Within PET-OMat-S (machine-learned potential), W5Ag3 (space group Immm) is found to have an E_f of 0.62 eV atom⁻¹.
Within DFT-r2SCAN, NbTi2SnS8 (space group C2) (remark: doubtful: it includes the strain energy of another functional's geometry) is found to have an E_f of -1.13 eV atom⁻¹.
KGeTe3 (space group P-1) was studied in r2SCAN+rVV10, where its E_f equals -0.47 eV atom⁻¹.
Within vdW-DF2, a two-dimensional crystal of GeBiGaTe4 (space group C2/m) (1 monolayer) is found to have an E_f of -0.10 eV atom⁻¹.
Sr4PbO6 (space group R-3c) was studied in DFT (LDA), where its E_f equals -2.61 eV atom⁻¹.
VW2 (space group I4/mmm) was studied in DFT-r2SCAN, where its E_f equals -0.10 eV atom⁻¹.
InAl4As3Sb2 (space group Cm) was studied in PET-OMat-S+D3(BJ) (machine-learned potential), where its E_f equals -0.22 eV atom⁻¹.
Sc2ZrGa2 (space group P4/mbm) was studied in DFT-PBEsol, where its E_f equals -0.52 eV atom⁻¹.
Within PET-OMat-S (machine-learned potential), Mn4VFeGe2N2 (space group I422) is found to have an E_f of -0.35 eV atom⁻¹.
Co5Pd4Ni (space group P3m1) was studied in DFT-HSE06 (remark: doubtful: the cell isn't fully relaxed), where its E_f equals -0.14 eV atom⁻¹.
Within vdW-DF3-opt1, ZnCdSn2As4 (space group P1) (remark: doubtful: it includes the strain energy of another functional's geometry) is found to have an E_f of -0.11 eV atom⁻¹.
Ti3WRu2 (space group P4/mmm) was studied in MS0 (remark: doubtful: it includes the strain energy of another functional's geometry), where its E_f equals -0.58 eV atom⁻¹.
Within rVV10, a two-dimensional crystal of HfSeH2 (space group R-3m) (1 monolayer) is found to have an E_f of -0.68 eV atom⁻¹.
Ir2O2F3 (space group C2/c) was studied in DFT-HSE06 (remark: doubtful: it includes the strain energy of another functional's geometry), where its E_f equals -1.17 eV atom⁻¹.
Hf2CoSn (space group P21/m) was studied in SevenNet-0 (machine-learned potential) (remark: doubtful: it relaxed to a cell whose proportions differ from the given one's by over 8%), where its E_f equals -0.38 eV atom⁻¹.
Within DFT-r2SCAN, Ta2Nb5V5 (space group P2/m) is found to have an E_f of 0.08 eV atom⁻¹.